Crystal & Symmetry & Case & Theory & Remark & Result \\
\hline
MgY2Te4 & C2/m & (010) slab, 8.5 Å thick & GGA-PBEsol & - & calculated smallest direct gap 1.702 eV \\
RbBi2Br7 & P-1 & - & HSE06 hybrid DFT & doubtful: it includes the strain energy of another functional's geometry & energy of formation -1.08 eV per atom \\